Task: estimate the PBEsol ΔSCF on r²SCAN+rVV10 geometries result for a surface Ir atom (bonded to H and 9 Ir, and to Si of the adsorbate; 0.2 Å above the adsorbate-free surface's top heavy atom; one of 5 alike) beside reacted trisilylamine (split into H3NSi3 (on Ir) and 6 × H (on Ir)) on clean Ir(111) (coverage 0.98 per nm²) (remark: its lab check passed, but had no case like this; other products may be lower).
Answer: Ir 4f7/2 core-electron binding energy (CEBE) from E<sub>F</sub> on a scale anchored to one measured line 60.75 eV and Ir 4f7/2 relative binding energy (substrate line set to zero) -0.06 eV